{"formula": "Na2Li5Sn4", "sg": "R-3m", "case": "at the r2SCAN equilibrium geometry", "xc": "LAK", "mean Fermi velocity [×10⁵ m/s]": 6.57}
{"formula": "silicon", "case": "vacancy–hydrogen defect pair (Vac_{Si}–H_{i}), charge 0, Cs symmetry, local vibrational mode: the 2nd highest of 3, a bend or wag of H across its bond to Si", "xc": "HSE06 at r²SCAN's lattice", "harmonic wavenumber (64-site cell, one k-point) [cm-1]": 613}
{"formula": "I-loss channel forming RuI(CO)3⁻ in DEA to gaseous RuI2(CO)3", "xc": "PBE0-D3(BJ)//ωB97X-D3(BJ)", "remark": "not checked against measurements", "thermochemical threshold energy at 0 K [eV]": -0.82}
{"formula": "gaseous Al(O)H", "case": "name: hydridooxoaluminium", "xc": "ωB97X-D3(BJ)", "harmonic wavenumber (mode 1 of 4 in ascending order) [cm-1]": 453, "harmonic wavenumber (mode 2 of 4 in ascending order) [cm-1]": 453, "harmonic wavenumber (mode 3 of 4 in ascending order) [cm-1]": 1113, "harmonic wavenumber (mode 4 of 4 in ascending order) [cm-1]": 2036}
{"formula": "non-crystalline InGaZnO4", "case": "O atom (bonded to 1 Ga and 2 Zn; 2.77 Å from the defect) at an O vacancy (charge +2; the missing O was bonded to 2 Ga and 1 Zn; nearest metals Ga at 2.1 Å, Zn at 2.2 Å, Ga at 2.6 Å, Zn at 3.0 Å and In at 3.2 Å)", "xc": "LAK on r²SCAN geometries", "remark": "such values missed their lab check; a learned potential made the glass", "quadrupole coupling C_Q of ¹⁷O [MHz]": 5.08}
{"formula": "hydrogenated amorphous carbon (a-C:H) with 36% H (modelled as C96H54)", "case": "one N2 molecule, at one cell's bottleneck, centred 1.81 Å from the nearest atom of the undisturbed glass, closest contact N to H 1.89 Å", "xc": "PBE0-D3(BJ) on r²SCAN+rVV10 geometries", "remark": "not checked against measurements; the glass is a bond-switching model; for the intact gas, which may also react with the glass", "barrier to permeation (highest point of the easiest path through the glass, relative to the free gas) [eV]": 1.19, "barrier to diffusion (highest point of the easiest path through the glass, relative to the lowest site) [eV]": 1.45}
{"formula": "m-hafnium oxide", "case": "molybdenum replacing hafnium (MoHf), lowest-energy structure taken separately for each charge", "xc": "DD-r²SCAN", "remark": "not checked against measurements", "transition level above valence band (0/-1) [eV]": 4.33, "pressure coefficient of the transition level's height above the valence band (0/-1) [meV/GPa]": 42, "pressure coefficient of the transition level's depth below the conduction band (0/-1) [meV/GPa]": -34}
{"formula": "Ti-alloyed polar Pca2₁ HfO2 with Ti on 6.25% of cation sites", "case": "(111) film, in-plane biaxial strain +3%, a single quasi-random Hf30Ti2O64 configuration, best (lowest) unconstrained path found for reversing P in 32 f.u.", "xc": "r²SCAN+rVV10", "remark": "the saddle is unconfirmed", "volume per cation site (at the transition state) [Å³]": 35.08, "calculated band gap (at the transition state) [eV]": 3.83}
{"formula": "clean (100) surface of TiN", "case": "inhibitor layer of (dimethylamino)trimethylsilane (bound by SiMe3(NMe2) → SiC5H14N* + ½ H2), supercell area of 1.78 nm²", "xc": "rev-vdW-DF2//r²SCAN+rVV10", "remark": "r2SCAN+rVV10 missed its lab check on layers' densities and losses; its electronic state is in doubt; this layer may not form", "reaction energy per added molecule (from 0 to 0.6 per nm²) [eV]": -0.67, "reaction energy per added molecule (from 0.6 to 1.1 per nm²) [eV]": -0.80, "reaction energy per added molecule (from 1.1 to 1.7 per nm²) [eV]": -0.67, "reaction energy per added molecule (from 1.7 to 2.2 per nm²) [eV]": -0.54, "reaction energy per added molecule (from 2.2 to 2.8 per nm²) [eV]": 1.70}
{"formula": "Nb5Pd4As4", "sg": "I4/m", "case": "r2SCAN structure", "xc": "LAK", "product ρλ of resistivity and mean free path (constant mean free path, along a) [×10⁻¹⁶ Ω m²]": 28.6, "product ρλ of resistivity and mean free path (constant mean free path, along c) [×10⁻¹⁶ Ω m²]": 21.5, "product ρλ of resistivity and mean free path (constant mean free path, from the conductivity's mean over directions) [×10⁻¹⁶ Ω m²]": 25.8}
{"formula": "titanium carbide", "sg": "Fm-3m", "case": "silver diffusing by the vacancy mechanism, occupying the Ti lattice site, associated with a missing Ti atom", "xc": "r²SCAN", "remark": "not checked against measurements; a lower path may be missing; activation energies built on it missed their lab check", "migration barrier (in all three dimensions) [eV]": 6.13, "top of the highest hop in which the guest moves (above the lowest guest-vacancy pair) [eV]": 6.13}
{"formula": "gaseous Se(SiMe3)F", "case": "name: fluoro(trimethylsilyl)selenium", "xc": "CCSD(T)//ωB97X-D3(BJ)", "remark": "not checked against measurements", "vertical ionization energy [eV]": 8.90, "adiabatic ionization energy [eV]": 8.58, "vertical electron affinity [eV]": 0.11, "adiabatic electron affinity (the anion is rearranged) [eV]": 2.07, "anion vertical detachment energy (the anion is rearranged) [eV]": 3.81}
{"formula": "Ti(CH3)2(ads) → Ti(CH2)(CH3)(ads) + H(ads) on Si-terminated C54-phase TiSi2(111)", "xc": "harmonic transition-state theory on RPBE//rev-vdW-DF2", "log10 of the forward rate constant in s⁻¹ (200 °C)": -0.7, "log10 of the forward rate constant in s⁻¹ (300 °C)": 1.4, "log10 of the forward rate constant in s⁻¹ (400 °C)": 2.9, "log10 of the backward rate constant in s⁻¹ (300 °C, per site at unit coverages)": 3.7}
{"formula": "formation of the loosely bound complex SnCl3(NH3)⁻ and a free Cl atom by DEA to SnCl4(NH3) in the gas phase", "xc": "B2GP-PLYP-D3(BJ)//ωB97X-D3(BJ)", "remark": "not checked against measurements", "thermochemical threshold energy at 0 K [eV]": -0.29}
{"formula": "gas-phase reaction MoOF4 + Si(NH2)(OSiH3)3 → MoO(NHSi(OSiH3)3)F3 + HF", "case": "second reactant: a molecular model of an amino group on oxide; surface modeled: silicon oxynitride", "xc": "ωB97M-V//ωB97X-D3(BJ)", "remark": "not checked against measurements; the new group bends back onto the metal, which a surface may not allow", "reaction enthalpy at 298 K [kJ/mol]": 13.0, "Gibbs energy of reaction at 100 °C and 1 bar [kJ/mol]": 32.9, "Gibbs energy of reaction at 200 °C and 1 bar [kJ/mol]": 38.1, "Gibbs energy of reaction at 300 °C and 1 bar [kJ/mol]": 43.1, "Gibbs energy of reaction at 400 °C and 1 bar [kJ/mol]": 48.0}
{"formula": "an O vacancy near the interface of amorphous SiO2 on amorphous InGaZnO4 (model 2)", "case": "5.3 Å into the amorphous SiO2 from interface 2, total charge 0, reaction: Si-Si + H2 → Si-H + H-Si", "xc": "HSE06 + transition-state theory with a kT/h prefactor", "remark": "one path at one site in one model; may include a change elsewhere in the stack; not checked against measurements", "log10 of the zero-point-corrected forward rate per second (at 125 °C)": -8.3, "log10 of the zero-point-corrected forward rate per second (at 400 °C)": 0.6, "log10 of the zero-point-corrected reverse rate per second (at 125 °C)": -29.8, "log10 of the zero-point-corrected reverse rate per second (at 400 °C)": -12.1}
{"formula": "Zn substituting for one Pd atom at a depth of 3.9 Å in Pd(100)", "xc": "BEEF-vdW on rescaled rev-vdW-DF2 geometries", "remark": "the same calculation in rev-vdW-DF2 missed its lab check on pure metals", "substitution energy (Zn taken from solid Zn, Pd returned to solid Pd) [eV]": -1.50}
{"formula": "CaCu5-type LaCu5", "sg": "P6/mmm", "xc": "RPBE", "remark": "not checked against measurements", "product ρλ of resistivity and mean free path (constant mean free path, along a) [×10⁻¹⁶ Ω m²]": 14.5, "product ρλ of resistivity and mean free path (constant mean free path, along c) [×10⁻¹⁶ Ω m²]": 6.71, "product ρλ of resistivity and mean free path (constant mean free path, averaged over directions) [×10⁻¹⁶ Ω m²]": 10.5}
{"formula": "rutile SnO2", "sg": "P42/mnm", "case": "N on O's site next to interstitial H, charge +1, spin 1/2, about Cs symmetry, nucleus: O with 3 Sn at 2.07 to 2.09 Å and 1 H at 2.32 Å, 2.92 Å from the atom with the most spin, mean of 2 alike", "xc": "DD-PBE0 on HSE06 geometries", "remark": "a lower, rearranged state exists", "isotropic ¹⁷O hyperfine coupling a [MHz]": -2.98, "axial ¹⁷O hyperfine coupling b (A∥ = a + 2b) [MHz]": -2.67, "quadrupole coupling eQVzz/h of ¹⁷O [MHz]": 6.43, "net spin on the atom (in its Voronoi cell) [electrons]": 0.013}
{"formula": "iridium", "sg": "Fm-3m", "case": "free-standing (111) slab, 1.11 nm thick,, 5 layers of atoms, upper face decorated with ordered chlorine adatoms at an areal density of 7.8 nm⁻²", "xc": "r²SCAN", "density of states at the Fermi level (per atom of the conductor) [states/(eV atom)]": 1.11}
{"formula": "a 6-atom Co cluster on Ti(0001)", "case": "lowest form found, unreacted with the surface", "xc": "r²SCAN+rVV10", "remark": "this method missed its lab check; a larger cell may hold a lower, longer shape; the slab's magnetism may be an artefact; its magnetic state differs between methods", "binding energy per atom against isolated adatoms (positive if bound) [eV]": 0.37, "energy to detach one atom as an isolated adatom [eV]": 0.66, "binding energy per atom against free atoms (positive if bound) [eV]": 4.53, "energy to split into adsorbed clusters of 4 and 2 atoms [eV]": 0.51, "energy to split into adsorbed clusters of 3 and 3 atoms [eV]": 0.56}
{"formula": "SiICH3 adsorbed on the Si-terminated Mo3Si(110) surface", "xc": "RPBE//rev-vdW-DF2", "remark": "the same calculation in rev-vdW-DF2 missed its lab check", "formation energy (against CH4(g), SiH4(g), HI(g) and H2(g)) [eV]": -0.87}
{"formula": "the reactant complex of the gas-phase ligand exchange YCl3 + Al(CH3)3 → Y(CH3)Cl2 + Al(CH3)2Cl", "case": "singlet", "xc": "ωB97M-V//ωB97X-D3(BJ)", "remark": "not checked against measurements", "enthalpy at 298 K relative to the separated reactants [kJ/mol]": -76.5}
{"formula": "amorphous SiO2 with 4.1 OH per nm²", "case": "reaction O-H* + HfCp(NMe2)3 → O-Hf(C5H5)(NMe2)2* + HNMe2 (HfCp(NMe2)3 = (cyclopentadienyl)tris(dimethylamido)hafnium) at a full inhibitor layer of butylphosphonic acid (bound by BuPO3H2 + OH* → PC4H10O3* + H2O; 3.4 per nm²), less one molecule per cell,, 1.45 nm² cell, gas at 10 Pa", "xc": "transition-state theory on HSE06-D3(BJ)//r²SCAN+rVV10", "remark": "not checked against measurements; a spectator ligand has slipped on or left its metal; one patch of a glass that a learned potential made; the slab has a lower form; with estimated vibrations", "log10 of the rate constant of the reaction from the adsorbed state in s⁻¹ (250 °C)": -2.7}
{"formula": "β-Si3N4(0001) with 6.0 NH2 and 6.0 NH per nm²", "case": "recoil ejection of Si(NH2) from the surface, kick along the outward normal to the group Si(NH2) as a whole, which has 3 Si-N bonds to the surface and whose Si lies 2.27 Å below the highest atom, 1.50 nm² cell at 0 K, one trajectory after a recoil of 22.62 eV", "xc": "r²SCAN molecular dynamics", "greatest force pulling the Si(NH2) back [eV/Å]": 9.43, "rise of the Si(NH2) at the greatest force [Å]": 1.16, "angle of its flight from the normal (as the Si(NH2) comes clear) [degrees]": 33, "kinetic energy of its lateral motion (as the Si(NH2) comes clear) [eV]": 1.16, "kinetic energy of its rotation and vibration (as the Si(NH2) comes clear) [eV]": 0.83, "kinetic energy of the slab (as the Si(NH2) comes clear) [eV]": 3.57}
{"formula": "gaseous TiMeF2", "case": "name: difluoro(methyl)titanium", "xc": "binary-encounter-Bethe (BEB) theory on Hartree-Fock orbitals with an ωB97M-V threshold", "remark": "not checked against measurements; Hartree-Fock's electronic state may differ from DFT's", "peak total electron-impact ionization cross section [Å²]": 7.89, "electron energy at the peak of the ionization cross section [eV]": 94}
{"formula": "hcp Ru(10-11) roughened by 0.5 monolayer of its own atoms on random lattice sites", "case": "mean of 2 samples, cut with its top layer 0.34 Å above the next, 105 Å² surface cell", "xc": "r²SCAN + Boltzmann transport", "remark": "this method missed its lab check", "diffuseness 1 - p of electron scattering (share of drift momentum lost, 0 if specular)": 0.880, "added resistivity times thickness per surface of a thick film (averaged over current directions) [μΩ cm nm]": 7.93, "added resistivity times thickness per surface of a thick film (current along [1-210]) [μΩ cm nm]": 7.93, "added resistivity times thickness per surface of a thick film (current along [10-1-2]) [μΩ cm nm]": 7.93}
{"formula": "InAl7N8", "sg": "Cm", "case": "Co on In's site, an ordered alloy", "xc": "r²SCAN with HSE06 band edges", "remark": "a further charge may be stable; this method missed its lab check", "highest stable charge [e]": 2, "lowest stable charge [e]": -1}
{"formula": "Si3Ge (P-4m2) with a substitutional As concentration of 3.8×10²⁰/cm³ (3.12% of Ge lattice sites)", "case": "ordered-alloy model without spin-orbit coupling, periodic arrangement of neutral dopant atoms, undoped bulk r2SCAN cell dimensions", "xc": "TASK on r²SCAN geometries", "remark": "not checked against measurements", "shift of the valence band edge on doping (aligned at the host's cores) [eV]": -0.029, "spectral weight kept by the valence band edge [%]": 99, "share of the valence band edge on As [%]": 0.6, "shift of the conduction band edge on doping (aligned at the host's cores) [eV]": -0.106, "spectral weight kept by the conduction band edge [%]": 92, "share of the conduction band edge on As [%]": 5.1}
{"formula": "an isolated pair of neutral Al and Ca atoms", "case": "lowest electronic state found, relative to the separate atoms", "xc": "scalar-relativistic MP2", "remark": "not checked against measurements", "interaction energy (1.8 Å apart) [eV]": 5.758, "interaction energy (2 Å apart) [eV]": 3.196, "interaction energy (2.2 Å apart) [eV]": 1.611, "interaction energy (2.4 Å apart) [eV]": 0.699, "interaction energy (2.6 Å apart) [eV]": 0.308}
{"formula": "AlHCp adsorbed on Al-terminated γ-TiAl(110)", "xc": "r²SCAN+rVV10//rev-vdW-DF2", "remark": "the same calculation in rev-vdW-DF2 missed its lab check; the slab's lower magnetic state isn't used", "formation energy (against Al(s), CH4(g) and H2(g)) [eV]": 5.22}
{"formula": "wurtzite AlN with Zn on 8.33% of the cation sites and Hf on 8.33% of the cation sites", "case": "(0001) film at 0% biaxial strain, one quasi-random Al40Zn4Hf4N48 cell", "xc": "PBEsol", "remark": "not checked against measurements", "lattice constant a [Å]": 3.169, "lattice constant c [Å]": 5.011}